At the TASK level, YCoGe2 in No. 63 (remark: not checked against measurements) shows a ρλ along the a axis at constant λ of 11.6 ×10⁻¹⁶ Ω m², a ρλ along the b axis at constant λ of 36.8 ×10⁻¹⁶ Ω m², a ρλ along the c axis at constant λ of 9.24 ×10⁻¹⁶ Ω m² and a (ρ₀λ)_avg, average over transport directions, constant mean free path of 13.5 ×10⁻¹⁶ Ω m². According to r²SCAN with spin–orbit coupling, Ta2NiSe7 in No. 12 (structure optimized with r2SCAN, axes chosen so that c > a > b) (remark: without dispersion, so weakly bound layers or chains may lie too far apart; its Fermi surface is small, so slight doping could change this greatly) has a resistivity × mean free path (constant MFP, based on direction-averaged conductivity) of 160 ×10⁻¹⁶ Ω m².